orthorhombic Ga4AlPAs4(100) surface (space group Imm2), 8.0 Å film by HSE06@PBE => calculated direct gap Eg,dir 1.732 eV